Computed values

Task: estimate the HSE result for the point defect Fe_Ru (site 3 of 6) in Al5 Cu2 Ni1 Ru6 (P4mm) (doped with 16.7% iron).
Answer: electron spin polarization in an energy window around E_F -32.26 % and maximum local spin moment 2.714 μB

Task: estimate the r2SCAN+rVV10 result for the (100) facet of Ca1 Ge2 Mn1 Pd1 (I-4m2) (slab thickness = 4.1 Å) (remark: doubtful).
Answer: electron spin polarization in an energy window around E_F -9.06 %

Task: estimate the LDA result for a neutral O interstitial in Co3GaGe2 (P6/mmm) (36-atom cell) (remark: doubtful).
Answer: electron spin polarization in an energy window around E_F -11.04 % and total magnetic moment per cell 1.626 μB

Task: estimate the HSE result for Mo substituting for Cu in SrCuO2 (Cmcm) (1 in 8) (remark: doubtful: the run may have ended in a false, metastable or unconverged electronic or spin state).
Answer: electron spin polarization in an energy window around E_F -2.59 % and total magnetic moment per cell 0.503 μB

Q: What does TM give for the point defect Sc_V^{×} in F6 Sc1 V1 (Fm-3m) (32-atom host supercell)?
A: The electron spin polarization in an energy window around E_F is 100 %, the total magnetic moment per cell is 5.997 μB and the maximum local spin moment is 1.827 μB.

Task: estimate the r²SCAN result for the point defect V_Cu^{×} in Co1 Cu1 Sc1 Sn1 (F-43m) (32-atom host supercell).
Answer: electron spin polarization in an energy window around E_F -48.27 %, total magnetic moment per cell 11.07 μB and maximum local spin moment 1.740 μB

Task: estimate the HSE result for the (110) facet of Ga3 Mn1 Ni2 (P4/mmm) (slab thickness = 7.7 Å).
Answer: electron spin polarization in an energy window around E_F -10.59 % and maximum local spin moment 4.255 μB

Task: estimate the vdW-DF2 result for the point defect Cu_i^{×} in Co1 Ir1 O6 Pb1 (P312) (27-atom host supercell).
Answer: electron spin polarization in an energy window around E_F -7.24 %, total magnetic moment per cell 3.109 μB and maximum local spin moment 0.399 μB